crystal & symmetry & theory & average volume per atom [Å³/atom] \\
\hline
Sr2MoO5 & P21/c & r²SCAN+rVV10 & 16.7 \\
Y$_2$Cu$_2$MgS$_5$ & No. 15 & r²SCAN+rVV10 & 18.5 \\